DFT results

gas-phase reaction CH3CH2OH + SiH(OSiH3)3 → H2 + Si(OSiH3)3(OCH2CH3), second reactant: a molecular model of a hydride; surface modeled: silica / PBE0-D3(BJ)//ωB97X-D3(BJ) (remark: not checked against measurements) / ΔrH(298 K) -106.6 kJ/mol
gas-phase protolysis Al(N(CH3)2)3 + HCOOH → Al(N(CH3)2)2(HCOO) + HN(CH3)2 / PBE0-D3(BJ)//ωB97X-D3(BJ) / ΔrH(298 K) -104.9 kJ/mol
metathesis reaction ZrCl4 + AlH(CH3)2 → ZrHCl3 + Al(CH3)2Cl in the gas phase / PW6B95-D3(BJ)//ωB97X-D3(BJ) (remark: not checked against measurements) / ΔrH(298 K) 28.6 kJ/mol
gas-phase reaction TiF4 + H2 → TiHF3 + HF / CCSD(T)//PBE0-D3(BJ) (remark: not checked against measurements) / ΔH_rxn at 298 K 183.1 kJ/mol
the gas-phase reaction CH2NH → HCN + H2 / RPBE//PBE0-D3(BJ) (remark: not checked against measurements) / ΔrH(298 K) 43.8 kJ/mol
the gas-phase silylation Rh(C2H4)2Cp + SiH4 → Rh(C2H4)2(SiH3) + CpH / PW6B95-D3(BJ)//ωB97X-D3(BJ) (remark: not checked against measurements) / ΔrH(298 K) 102.2 kJ/mol
gas-phase reaction MoO2Cl2 + SiH4 → MoO2HCl + SiH3Cl / CCSD(T)//PBE0-D3(BJ) (remark: not checked against measurements) / ΔH_rxn at 298 K 43.0 kJ/mol
metathesis reaction IrF6 + Al(C2H5)3 → Ir(C2H5)F5 + Al(C2H5)2F in the gas phase / r2SCAN-D4//ωB97X-D3(BJ) (remark: not checked against measurements; strong spin-orbit coupling is left out) / ΔrH(298 K) -214.9 kJ/mol